Simulation summary

According to r2SCAN, a CdPb/a-HfO2 gate stack (remark: a learned potential made the glass) has a separated-electrode WF of 3.90 eV and an unrelaxed W_sep of 0.364 J/m².